Computed values

Si2GeC3 [Cm, No. 8]; r2SCAN meta-GGA; me* 0.46 m_0
CuAg5 [P-3m1, No. 164]; HSE12s; density of states within about 0.2 eV of the Fermi energy 0.236 states/eV per atom
Cs3H2F [I4/mmm, No. 139]; HSE06 hybrid DFT; calculated E_gap 3.64 eV
GaTi4C2S(11-20) slab [P-6m2, No. 187], thickness t = 6.2 Å; r2SCAN meta-GGA; avg. NN distance rNN 2.164 angstrom; slab thickness d between the centres of the outermost atoms 5.580 angstrom; shortest interatomic distance d_min 2.001 angstrom
Sc2CoAl4Ge2 [I4/mmm], (100) surface, 8.0 Å film; DFT (PBEsol); density of states within about 0.2 eV of the Fermi energy 0.631 states/eV per atom
TiFeP [Pnma], (001) surface, 13.4 Å film; r2SCAN meta-GGA (remark: doubtful); work function 3.86 eV
Nb2O5 (niobium(V) oxide) [P-1, No. 2], tin at the niobium position, 1 out of 8; HISS; calculated maximum gap around the Fermi energy 3.676 eV; calculated energy gap between occupied and unoccupied states 3.676 eV; net spin magnetization integrated over the cell 1 μB; largest on-site spin moment 0.863 μB; vs measured: undoped Nb2O5 (phase not stated): band gap = 3.49 eV
Ta2CN [P-6m2, No. 187], neutral carbon-on-nitrogen antisite, 32-atom simulation cell, with respect to the elemental phases; vdW-DF-C09 (remark: doubtful: it includes the strain energy of another functional's geometry); defect formation enthalpy ΔHf 2.61 eV
ordered NbAs0.125P0.875 [Cmm2, No. 35], neutral arsenic-on-niobium antisite (site 2 of 5), cell size N_atoms = 32; r2SCAN meta-GGA; density of states within about 0.4 eV of the Fermi energy 0.337 states/eV per atom
In7P3As3Sb [Imm2, No. 44]; HSE06 hybrid DFT; calculated maximum gap around the Fermi energy 0.483 eV; calculated energy gap between occupied and unoccupied states 0.483 eV
CuAuF6(0 1 0) slab [P21/c, No. 14], thickness t = 13.8 Å; DFT (PBEsol); work function 8.52 eV
Ga2In2La3(0 1 0) slab [C2/m, No. 12], thickness t = 8.3 Å; HSE06 hybrid DFT; calculated E_gap 0.00 eV